Computed values

At the r2SCAN on r2SCAN+rVV10 geometries level, a surface F atom (bonded to 2 Al; 0.1 Å above the adsorbate-free surface's top heavy atom) beside intact adsorbed BCl3 on a-Al$_{2}$O$_{3}$ with F coverage of 7.2 nm⁻² (adsorbed at an areal density of 0.90/nm²) (remark: one small patch, and a learned potential made the glass; the surface is metastable, as it has a lower form; partly dissociated, with a bond stretched by over 18%; at best metastable, as a reacted form is lower; a bond of the surface opens) shows a F Bader charge (ground state) of -0.87 e and a F Bader charge (core-hole state, incl. hole charge) of -0.04 e.